Simulation summary

a Si dangling bond (backed by three N) with B in place of the Si near the interface of Si3N4 on the polar faces of GaN, 1.0 Å into the amorphous Si3N4 from interface 2, the N face, (000-1), of GaN against Si3N4
functional: HISS
remark: one site in one model; shallow levels aren't counted
stable charge across the gap of GaN: 0.00 e